Calculated properties

tetragonal Ca4ScMg5 (space group P4/mmm) was studied in r2SCAN meta-GGA, where its elastic modulus c11 equals 41.3 GPa, its elastic modulus c12 equals 23.8 GPa, its elastic modulus c13 equals 25.5 GPa, its elastic modulus c33 equals 37.3 GPa, its elastic modulus c44 equals 33.1 GPa and its elastic modulus c66 equals 29.6 GPa. Within r2SCAN meta-GGA, orthorhombic Y2Co3Al9 (space group Cmcm) is found to have an elastic modulus c44 of 90.8 GPa, an elastic modulus c55 of 93.8 GPa and an elastic modulus c66 of 76.0 GPa. SrCu6P2 (space group P4/mmm) was studied in r2SCAN meta-GGA, where its elastic modulus c11 equals 183 GPa, its elastic modulus c12 equals 3.3 GPa, its elastic modulus c13 equals 65.3 GPa, its elastic modulus c33 equals 115 GPa, its elastic modulus c44 equals 39.7 GPa and its elastic modulus c66 equals 12.4 GPa. Ca4RhP (space group P4/mmm) was studied in r2SCAN meta-GGA, where its elastic modulus c11 equals 68.1 GPa, its elastic modulus c12 equals 45.0 GPa, its elastic modulus c13 equals 14.7 GPa, its elastic modulus c33 equals 97.1 GPa, its elastic modulus c44 equals 1.6 GPa and its elastic modulus c66 equals 42.2 GPa. Within r2SCAN+rVV10, BiInSe2 (space group C2/m) is found to have an elastic modulus c44 of 21.0 GPa, an elastic modulus c55 of 6.1 GPa, an elastic modulus c66 of 2.3 GPa, an elastic modulus c15 of 12.0 GPa, an elastic modulus c25 of -0.6 GPa and an elastic modulus c35 of 2.9 GPa. triclinic C7H4FeN3O2S2 (space group P-1) was studied in r2SCAN+rVV10, where its elastic modulus c44 equals 4.4 GPa, its elastic modulus c55 equals 5.0 GPa, its elastic modulus c66 equals 3.4 GPa, its elastic modulus c14 equals -1.4 GPa, its elastic modulus c15 equals 1.2 GPa and its elastic modulus c16 equals -2.2 GPa. AgTaP2O6(P2O7) (space group P212121) was studied in r2SCAN meta-GGA, where its elastic modulus c11 equals 82.7 GPa, its elastic modulus c12 equals 19.4 GPa, its elastic modulus c13 equals 24.9 GPa, its elastic modulus c22 equals 133 GPa, its elastic modulus c23 equals 5.6 GPa and its elastic modulus c33 equals 43.1 GPa. Within r2SCAN meta-GGA, tetragonal HfZr3Cu2 (space group P4mm) is found to have an elastic modulus c11 of 193 GPa, an elastic modulus c12 of 67.0 GPa, an elastic modulus c13 of 93.6 GPa, an elastic modulus c33 of 159 GPa, an elastic modulus c44 of 65.8 GPa and an elastic modulus c66 of 37.5 GPa. Within r2SCAN meta-GGA, tetragonal Sc5Al2Sn (space group I4/mcm) is found to have an elastic modulus c11 of 154 GPa, an elastic modulus c12 of 22.6 GPa, an elastic modulus c13 of 55.6 GPa, an elastic modulus c33 of 83.9 GPa, an elastic modulus c44 of 62.9 GPa and an elastic modulus c66 of 42.1 GPa. monoclinic Zr3CN2 (space group C2/c) was studied in r2SCAN meta-GGA, where its elastic modulus c11 equals 469 GPa, its elastic modulus c12 equals 132 GPa, its elastic modulus c13 equals 144 GPa, its elastic modulus c22 equals 481 GPa, its elastic modulus c23 equals 149 GPa and its elastic modulus c33 equals 463 GPa. monoclinic Ca6Bi3As (space group P2_1/c) was studied in r2SCAN+rVV10, where its elastic modulus c44 equals 16.6 GPa, its elastic modulus c55 equals 10.8 GPa, its elastic modulus c66 equals 17.6 GPa, its elastic modulus c15 equals -1.0 GPa, its elastic modulus c25 equals -3.2 GPa and its elastic modulus c35 equals 1.2 GPa. Within r2SCAN+rVV10, orthorhombic Ba2ScInS5 (space group Cmc2_1) is found to have an elastic modulus c11 of 103 GPa, an elastic modulus c12 of 26.9 GPa, an elastic modulus c13 of 36.3 GPa, an elastic modulus c22 of 65.1 GPa, an elastic modulus c23 of 33.4 GPa and an elastic modulus c33 of 76.5 GPa.